Computed values

a vacancy of O at the 180° domain wall on (010) in polar orthorhombic (Pca21) Hf0.5Zr0.5O2 (with the tetragonal pattern kept and the polar layers in register, cations ordered in planes that alternate along c, charge 0, defect at (0.25, 0.25, 0.25) of the non-polar parent's cell, 4-fold O site, one defect per 53 Å² of wall) was studied in HSE06 on r2SCAN+rVV10 geometries (remark: not checked against measurements), where its defect binding energy at the domain wall, where positive values favor binding equals -0.002 eV and its defect energy offset between the two domains, magnitude equals 0.023 eV.